Calculated properties

formula  case  functional  remark  result
reaction Al(C2H5)3* → Al(C2H5)2* + C2H5* on Al/Ni-terminated NiAl(110) precovered with 4.3 CO per nm²  surface cell area 0.94 nm²  optB88-vdW//rev-vdW-DF2  the same calculation in rev-vdW-DF2 missed its lab check on clean surfaces' barriers; it may split as it lands  ETS − EIS, with the adsorbed reactant as initial state 0.15 eV
the reaction HCl* → Cl* + H* on Co(0001)  -  rev-vdW-DF2  this method missed its lab check; the path may rise further; only an estimate, as no saddle converged  ETS − EIS, with the adsorbed reactant as initial state 0.09 eV; apparent activation barrier, referenced to the gas-phase reactant -0.14 eV
dissociation of adsorbed SiCl3F into SiCl2F* and Cl* on Si-terminated CoSi2(111)  -  rev-vdW-DF2  this method missed its lab check  ETS − EIS, with the adsorbed reactant as initial state 1.07 eV; apparent activation barrier, referenced to the gas-phase reactant 0.68 eV
formation of cyclo[CH2CH2CH2CH2CH2CH]* and H* from cyclo[CH2CH2CH2CH2CH2CH2]* on the TiN(100) facet with N/Ti termination  -  RPBE//rev-vdW-DF2  the reactant is unbound in this method, so this means little  ETS − EIS, with the adsorbed reactant as initial state 1.93 eV
the reaction SiCl2* → SiCl* + Cl* on Si-terminated C49-TiSi2(021) (axes a < c < b)  -  r2SCAN+rVV10//rev-vdW-DF2  the same calculation in rev-vdW-DF2 missed its lab check  ETS − EIS, with the adsorbed reactant as initial state 0.60 eV; apparent activation barrier, referenced to the gas-phase reactant -1.93 eV
splitting of CHOH* into CH* + OH* on the mixed silicon/titanium-terminated Ti5Si3(0001) surface  -  RPBE//rev-vdW-DF2  its magnetic state may differ from rev-vdW-DF2's; the program warned about an electronic state  ETS − EIS, with the adsorbed reactant as initial state 0.11 eV
the reaction CH3CH(CH2)CH3* → CH3CH(CH)CH3* + H* on Al/Co-terminated CoAl(110)  -  RPBE//rev-vdW-DF2  -  ETS − EIS, with the adsorbed reactant as initial state 0.28 eV
the reaction CH3CH* → CH2CH* + H* on Ru(0001)  -  rev-vdW-DF2  this method missed its lab check  ETS − EIS, with the adsorbed reactant as initial state 0.31 eV